Computed values

Task: estimate the PBEsol result for HfAu4Zn3 (Cmmm).
Answer: V/N 16 A^3/atom

Task: estimate the SevenNet-l3i5 (machine-learned potential) result for tetragonal MgIn2SiN4 (I-42m).
Answer: V/N 13 A^3/atom

Task: estimate the PET-OMat-S (machine-learned potential) result for orthorhombic SrAuP (Immm).
Answer: V/N 24 A^3/atom

Q: What does r2SCAN give for orthorhombic Cs2PdSe2 (Immm)?
A: The V/N is 33 A^3/atom.

Task: estimate the PET-MAD-S 1.6 (machine-learned potential) result for Sc5Ru4Au (P4/mmm).
Answer: V/N 17 A^3/atom

Task: estimate the PBEsol result for rhombohedral Sc2AlSe (R-3m).
Answer: V/N 20 A^3/atom

Task: estimate the PBEsol result for Hf4C2AsTe (P-6m2).
Answer: V/N 16 A^3/atom

Task: estimate the SevenNet-l3i5 (machine-learned potential) result for trigonal V2SnO6 (P-31m).
Answer: V/N 11 A^3/atom